DFT results

When an In atom (neighbours O at 2.04, 2.09, 2.29 and 2.44 Å; H at 1.72 Å; nearest metal Zn at 3.12 Å; 1.72 Å from the defect) at an O vacancy holding two H (charge 0; as two H on metals; the missing O was bonded to 2 In and 1 Zn; nearest metals In at 2.0 Å, Zn at 2.1 Å, In at 2.1 Å, Zn at 3.6 Å and Zn at 3.6 Å) in a-InGaZnO4 (low density, 5.53 g/cc) is calculated with r²SCAN (remark: not checked against measurements; a learned potential made the glass; with the core hole its sign may differ), the initial-state In 1s core-level binding energy shift relative to the In average in the defect-free film is -0.03 eV and the initial-state In 1s core-level shift (CLS) from the same atom's binding energy in the pristine structure is 0.10 eV.